* Sc₂In₂SeS₅ [Cm, monoclinic]: HSE06+D3 mean distance from the Sc site to its 6 nearest neighbours 2.628 Å
* Sc₂SSeTe [Pm, monoclinic]: r2SCAN+D3(BJ) mean distance from the Sc site to its 6 nearest neighbours 2.736 Å
* ScAlN2 [C2/m]: PBEsol mean distance from the Sc site to its 6 nearest neighbours 2.181 Å